First-principles data

[TASK] orthorhombic Ga2ScN3 (Imm2): average electron effective mass = 0.34 mₑ